DFT results

W2CrSe4Te2 (space group P3m1), -3.6% uniaxial strain along [0001] by rVV10 (remark: not the ground state; doubtful) => V/N 22 Å³/atom
BaCdInPd (space group #160) by PBEsol => softest optical mode frequency at q = 0 (negative if unstable) 62.97 cm^-1
Gd5In (space group P4/mmm) by PBEsol => elastic stiffness c13 36.13 GPa, elastic stiffness c33 53.63 GPa, elastic stiffness c44 37.83 GPa, highest spin moment of any atom 7.305 Bohr magnetons, Poisson's ratio (Voigt–Reuss–Hill average) 0.264, polycrystalline longitudinal sound velocity 2.868 km/s
F2Sr2Te2Zn (space group #115) by SevenNet-l3i5 (machine-learned potential) => softest optical mode frequency at q = 0 (negative if unstable) 52.91 cm^-1
BeCaHP (space group #156) by HLE17 => theoretical smallest direct gap 2.917 eV
CdSnO3 (space group Cmcm) by HISS => V/N 12 Å³/atom
Hg8S3SeTe4 (space group #156) by PBEsol => theoretical energy gap 0.0 eV
AlNbTa (space group #107) by r²SCAN => enthalpy of formation -0.2 eV per atom
rock-salt strontia (space group #225), sheared by +2.4% between the [001] and [110] axes by r²SCAN => ⟨d_NN⟩ 2.585 Å, shortest Sr–X distance (X in the first shell) 2.585 Å, maximum distance from Sr to its first-shell neighbors 2.585 Å
Ga3In3S2SeTe3 (space group #1) by HSE06+D3(BJ) => theoretical smallest direct gap 1.616 eV
CuGaHg2STe3 (space group #8), +3.6% isotropic strain within the (001) plane by LDA => V/N 28 Å³/atom
CaMn2NSi2 (space group #139) by r²SCAN (remark: not the ground state) => mass per unit volume 4.114 g/cc, ⟨d_NN⟩ 2.090 Å, lattice parameter a 3.746 Å, c lattice constant 12.66 Å, average nearest-neighbor distance at the 4-coordinate Mn site 2.366 Å